## H–Si(100)(2×1) with one Si–H bond per dimer atom, band of the antisymmetric Mo-O stretch of O bonded to Mo (one mode per cell) at the reacting site after the step Si-H* + MoO2Cl2 → Si-MoO2Cl* + HCl, 1.2 nm² supercell
rev-vdW-DF2 results
remark: the product may have lower forms
mean bond distance of the stretching bonds: 1.703 Å

## amorphous SiO2 with 2.1 OSiMe3 and 2.1 OH per nm², band of the symmetric C-H stretch of CH3 bonded to Si (9 modes per cell), 1.5 nm² cell
rev-vdW-DF2 results
remark: one small patch, and a learned potential made the glass
mean bond distance of the stretching bonds: 1.103 Å